{"compound": "La6ZnSb2", "space_group": "No. 189", "method": "r2SCAN+rVV10", "volume [Å^3/atom]": 32.5}
{"compound": "Ra2Ca2Bi2O", "space_group": "No. 139", "method": "r2SCAN+rVV10", "calculated minimum direct band gap [eV]": 0.71, "calculated E_gap with SO coupling [eV]": 0.12}
{"compound": "YHf2Co3", "space_group": "No. 123", "method": "r²SCAN", "minimum Hf–Co interatomic distance [angstrom]": 2.68, "minimum Y–Co interatomic distance [angstrom]": 2.97}
{"compound": "CrNiRuGa", "space_group": "No. 216", "method": "r²SCAN", "mean Cr Bader volume [Å^3]": 9.9, "mean Ni Bader volume [Å^3]": 12.2, "mean Ru Bader volume [Å^3]": 17.0, "mean Ga Bader volume [Å^3]": 11.6}
{"compound": "Ag3MgF6", "space_group": "P21/c", "method": "r²SCAN", "b-axis electron effective mass [m_e]": 5.3, "electron m* at 6° relative to the a axis [m_e]": 27}
{"compound": "LiSrLaF6", "space_group": "No. 143", "method": "r²SCAN", "electron m* (∥ c) [m_e]": 25}
{"compound": "RbLuBeSe3", "space_group": "No. 63", "method": "r2SCAN+rVV10", "energy above the ground-state hull [meV atom⁻¹]": 19, "cohesive energy per atom [eV/atom]": 4.51, "D_calc [g/cm³]": 5.38}
{"compound": "RhPd5Pt6", "space_group": "No. 71", "method": "r²SCAN", "partial DOS of Rh 4d states at EF per eV and Rh atom": 1.61, "partial DOS of Pd 4d states at EF per eV and Pd atom": 1.17, "partial DOS of Pt 5d states at EF per eV and Pt atom": 1.27}
{"compound": "(NH4)2C4O4", "space_group": "No. 12", "method": "r2SCAN+rVV10", "calculated minimum direct band gap [eV]": 3.28}
{"compound": "Cs4NaPu3O12", "space_group": "No. 87", "method": "r2SCAN+U", "average QTAIM charge of Cs [e]": 0.86, "average QTAIM charge of Na [e]": 0.91, "average QTAIM charge of Pu [e]": 2.70, "average QTAIM charge of O [e]": -1.04}
{"compound": "LiCe(BH4)3Cl", "space_group": "I-43m", "method": "r²SCAN", "average QTAIM charge of Li [e]": 0.90, "average QTAIM charge of Ce [e]": 2.02, "average QTAIM charge of B [e]": 1.77, "average QTAIM charge of H [e]": -0.62, "average QTAIM charge of Cl [e]": -0.79}
{"compound": "CaAg8Te6", "space_group": "No. 148", "method": "r2SCAN+rVV10", "stiffness matrix element C15 [GPa]": 0.7}